Computed values

Formula  Space group  Functional  Crystallographic density D_x [g cm⁻³]  Energy relative to competing phases [meV per atom]  Cohesive energy per atom [eV/atom]  expt.
boron nitride  P-6m2, No. 187  DFT-r2SCAN  2.22  -1242  6.87  BN (cubic (c-BN), F-43m): density 3.49 g/cm³; BN (zincblende, F-43m): cohesive energy 6.8 eV per atom